Simulation summary

SrCa3Y2Hf8Zn3Te6 (I4/mmm) by DFT-PBEsol -> incompressibility 63 GPa
silver hafnium titanium selenide (AgHfTi$_{2}$Se$_{6}$) (P-31m), (2-1-12) face by DFT-r2SCAN -> WF 4.99 eV